First-principles data

Compound  Space group  Case  Theory  Remark  Result
monoclinic Sr5MgS6  #12  -2.4% [010] uniaxial strain  OFR2  -  calculated energy band gap 2.6 eV
orthorhombic CoAu2CuSn2  #71  -1.5% [100] uniaxial strain  PBEsol+SOC  not the ground state  total magnetic moment per atom 0.1 μ_B/atom
GeI2  R-3m  -  rev-vdW-DF2  without LO-TO splitting  highest optical phonon frequency at Γ 171 cm-1
rhombohedral Cu5Pb  #155  -  DFT-HSE06  -  mean density of states in a window of roughly ±0.2 eV centred on E_F 0.230 states/eV per atom
La6MoO12  R-3  at 4 GPa  DFT-r2SCAN  -  lattice constant a 10.20 Å; cell length c 9.840 Å; crystal density 6.304 g/cm^3; avg. NN distance r_NN 2.174 Å; minimum distance from Mo to its nearest neighbors 1.939 Å; maximum first-shell bond length around molybdenum 1.939 Å
triclinic ZnIn2S2Se2  #1  -  r²SCAN+SOC  -  ΔH_f -0.8 eV/atom
orthorhombic MgHg2Te3  #36  -  MACE-MPA-0 (machine-learned potential)  -  ΔH_f -0.4 eV/atom
rhombohedral K5H4F  #166  [0001], [11-20] shear strain component = +2.4%  DFT-PBEsol  without LO-TO splitting  highest optical phonon frequency at Γ 790 cm-1
LaPdGeP  P4/nmm  -  optPBE-vdW  -  volume 22 Å³ per atom
orthorhombic MgScB4  #47  superlattice, 1/1 stacking  DFT-PBEsol  -  volume 10 Å³ per atom
orthorhombic Mg2PdO4  #65  -  DFT-PBEsol  -  directionally averaged hole effective mass (harmonic mean) 1.865 m₀; shear modulus (VRH average) 73.88 GPa; polycrystalline Young's modulus (Hill) 183.7 GPa; Poisson's ratio ν_H in the Hill approximation 0.243; v_L (polycrystal) 6.730 km s⁻¹
Au2AsPS8  C2  -  DFT-PBEsol  without LO-TO splitting  highest optical phonon frequency at Γ 542 cm-1
rhombohedral RbNbCl6  #148  P = 8 GPa  GAM  without LO-TO splitting  highest optical phonon frequency at Γ 383 cm-1
orthorhombic Mg3Hf3Cu3Zn2In  #44  -  DFT-PBEsol  -  ΔH_f -0.1 eV/atom
monoclinic SrAg2  #12  -  DFT-HSE06  -  calculated energy band gap 0.0 eV
orthorhombic Mg3Al  #69  -  DFT-PBEsol  -  calculated energy band gap 0.0 eV